Formula  Space group  Case  Theory  Result
Ni2Te  Cmcm  (010) plane strained biaxially by +0.5%  PBEsol+DMFT  largest lasting moment of a d shell in the paramagnet 0.163 μB; largest instantaneous moment of a d shell 1.009 μB; mass enhancement of the quasiparticles 1.576
ZrNi4Au  F-43m  -  PBEsol+DMFT  largest lasting moment of a d shell in the paramagnet 0.112 μB; largest instantaneous moment of a d shell 1.014 μB; mass enhancement of the quasiparticles 1.572
ordered Zr3.5Ti0.5CN  Imm2  -  PBEsol+DMFT  largest lasting moment of a d shell in the paramagnet 0.110 μB; largest instantaneous moment of a d shell 1.551 μB; mass enhancement of the quasiparticles 1.031
NbHf5C6  P-3m1  -  PBEsol+DMFT  largest lasting moment of a d shell in the paramagnet 0.053 μB; largest instantaneous moment of a d shell 1.646 μB; mass enhancement of the quasiparticles 1.023
L21 TaCo2Ga  -  (001) plane strained biaxially by -3.6%  PBEsol+DMFT  largest lasting moment of a d shell in the paramagnet 0.430 μB; largest instantaneous moment of a d shell 1.443 μB; mass enhancement of the quasiparticles 1.729
Li3Cr2MoO6  C2/m  -  PBEsol+DMFT  largest lasting moment of a d shell in the paramagnet 2.837 μB; largest instantaneous moment of a d shell 2.988 μB
YNiHgGe2  I-4m2  +2.25% biaxial strain in the (001) plane  PBEsol+DMFT  largest lasting moment of a d shell in the paramagnet 0.025 μB; largest instantaneous moment of a d shell 0.950 μB; mass enhancement of the quasiparticles 1.159
GaVO4  P2/c  -  PBEsol+DMFT  largest lasting moment of a d shell in the paramagnet 0.038 μB; largest instantaneous moment of a d shell 1.443 μB